ordered chalcopyrite SnZnP$_{2}$, antisite P on the Zn sublattice / HSE06 / charge-state transition level (-/0) referenced to the VBM: 1.43 eV / charge-state transition level (-/0) under the CBM: 0.25 eV
Zn$_{3}$SeS$_{2}$ in Cc, antisite S on the Zn sublattice, site 4a at 0.02 0.41 0.01 / HSE06 / charge-state transition level (2-/-) referenced to the VBM: 1.97 eV / charge-state transition level (2-/-) under the CBM: 1.01 eV
MgGeSb$_{2}$ in I-42d, C at the Sb position / r2SCAN+rVV10 with HSE06 band edges / charge-state transition level (-/0) referenced to the VBM: 0.02 eV / charge-state transition level (-/0) under the CBM: 0.98 eV
VCa$_{3}$N$_{3}$ in Cmcm, O at the N position, site 8g at 0.19 0.62 0.25 / r2SCAN with HSE06 band edges / charge-state transition level (0/+) referenced to the VBM: 1.30 eV / charge-state transition level (0/+) under the CBM: 0.58 eV